| Crystal | Space group | Theory | Remark | Result |
|---|---|---|---|---|
| V3B | Cmcm | DFT-r2SCAN | - | volume 11.2 Å³ per atom |
| trigonal MgBr2(0001) grown on monoclinic ScAl3N4(010) [wurtzite (11-20)] | - | r²SCAN+rVV10 | - | work of separation 0.269 J/m²; shortest distance across 2.99 Å; interface dipole -0.251 eV |
| tetragonal Pd4S(001) grown on cubic TaC(100) | - | r²SCAN+rVV10 | - | work of separation 3.12 J/m²; shortest distance across 2.03 Å; contact potential 1.11 eV |
| TiN(001) on CaF2(110) (fluorite structure) | - | r²SCAN+rVV10 | - | spacing 2.12 Å |
| AgTaO3/NaSbO3 interface (substrate: LSAT(001)) | - | a dielectric-dependent hybrid with spin–orbit coupling | - | hole barrier from the first layer into the second 1.64 eV; calculated first layer's gap 3.07 eV; calculated second layer's gap 3.63 eV |
| R-3m NiBr2(0001) on R-3 SbI3(0001) | - | r²SCAN+rVV10 | - | work of separation 0.191 J/m²; shortest distance across 3.77 Å; interface dipole -0.0470 eV |
| cubic CaO(100)/rhombohedral SrZrN2(10-14) heterointerface | - | r²SCAN+rVV10 with HSE06 band edges | - | valence offset (film less substrate) -2.33 eV; conduction offset (film less substrate) 1.83 eV |
| face-centered cubic Al(110) grown on tetragonal TiH2(101) | - | r²SCAN+rVV10 | - | work of separation 1.59 J/m²; shortest distance across 1.84 Å; contact potential 0.0733 eV |
| monoclinic HfZrO4(102) [ferroelectric hafnia (210)]/rhombohedral RbHoSe2(10-14) heterointerface | - | r²SCAN+rVV10 with HSE06 band edges | 4f levels left out | valence offset (film less substrate) -2.61 eV; conduction offset (film less substrate) 0.542 eV |
| tetragonal Pt2Si(112) grown on cubic AlAs(110) | - | r²SCAN+rVV10 | - | shortest distance across 2.44 Å; interface dipole 0.634 eV |
| TiS2/ML PdSe2 junction | - | r²SCAN+rVV10 | - | unrelaxed work of separation 0.294 J/m²; spacing 3.01 Å; work function of the contact 5.94 eV; change of vacuum level on adding the sheet -0.425 eV |
| rutile-type RuO2(101) grown on InSe(0001) [P63/mmc] | - | r²SCAN+rVV10 | - | shortest distance across 2.78 Å; interface dipole 0.426 eV |
| inverse perovskite Ti3AlN(100) grown on B1 LiF(100) | - | r²SCAN+rVV10 | this method failed a lab check: work of separation | work of separation 1.16 J/m² |
| cubic Na2Se(111)/tetragonal KAgO(101) heterointerface | - | r²SCAN+rVV10 with HSE06 band edges | - | valence offset (film less substrate) 0.205 eV; conduction offset (film less substrate) 0.193 eV |
| Fm-3m LiBr(110) on Cc Cu2GeSe3(010) | - | r²SCAN+rVV10 with HSE06 band edges | - | valence offset (film less substrate) -2.55 eV; conduction offset (film less substrate) 3.10 eV |
| AlPt on amorphous ZrO2 | - | DFT-r2SCAN | a learned potential made the glass; this method failed a lab check: effective work function on HfO₂ | effective work function 3.99 eV |